Calculated properties

La2AlSi2 (space group Immm) (on the lattice of La2InSi2) was studied in r2SCAN meta-GGA, where its mean distance to the nearest neighbour equals 2.855 Å and its mean distance from the Al site to its 4 nearest neighbours equals 2.865 Å.